WCo3Al2 (space group P4/mmm), (101) surface, 10.5 Å film; DFT-PBEsol; magnetic moment per atom 0.1 μ_B/atom
SrCrMn₂F₈ (space group Cmmm); r²SCAN+rVV10 (remark: not the ground state); magnetic moment per atom 1.2 μ_B/atom